We ran r2SCAN+U on AgPuO₅P (C2/c, No. 15) and found that its Pu local moment is 3.51 μB.

We ran r2SCAN on Np3Si2 (P4/mbm) and found that its Si local moment is -0.08 μB.